Computed values

We ran HSE06 with spin–orbit coupling on electron carriers in antimony(V) fluoride (SbF<sub>5</sub>) (No. 15) and found that its S at carrier concentration 1e+18 cm⁻³ and T = 900 K is -614 uV/K, its S at carrier concentration 1e+19 cm⁻³ and T = 900 K is -416 uV/K, its S at carrier concentration 1e+20 cm⁻³ and T = 900 K is -225 uV/K and its S at carrier concentration 1e+21 cm⁻³ and T = 900 K is -79 uV/K. We ran r2SCAN+U on lithium manganese bromide (Li<sub>2</sub>MnBr<sub>4</sub>) (No. 65) and found that its minimum manganese–bromine bond distance d<sub>min</sub> is 2.70 Å and its minimum lithium–bromine bond distance d<sub>min</sub> is 2.75 Å.